First-principles data

the aqueous half-reaction [Fe(OH)4]⁻ + H⁺ + e⁻ ⇌ [Fe(OH)3(H2O)]⁻; ωB97M-V/SMD//B3LYP-D4 with 12 explicit outer waters (remark: the method's mean absolute error on like measurements is 0.19 V); standard reduction potential on the SHE scale 0.40 V
aqueous half-reaction [MoO(H2O)5]²⁺ + e⁻ ⇌ [Mo(OH)2(H2O)4]⁺; ωB97M-V/C-PCM//B3LYP-D4 with no outer waters and a literature proton hydration energy (remark: the same calculation in ωB97M-V/SMD missed its lab check); standard reduction potential on the SHE scale 0.11 V